Computed values

Compound; Space group; System; Method; Result
(100) Hg3STe2 surface; Imm2; 11.2 Å slab; hybrid DFT (HSE06); calculated band gap 1.10 eV
Ca2Rh3Pt; R-3m; nickel-for-rhodium substitution, 1 in every 12 substituted; PET-OMat-S (machine-learned potential); substitution energy 0.16 eV